| Crystal | Symmetry | System | Method | Remark | ΔEf [eV] |
|---|---|---|---|---|---|
| La2Pd4InAl3 | C222 | neutral Pd-on-Al antisite (4-fold site), 30-atom cell, from the pure elements | SevenNet-0 (machine-learned potential) | doubtful: it relaxed to a cell whose proportions differ from the given one's by over 8% | -0.05 |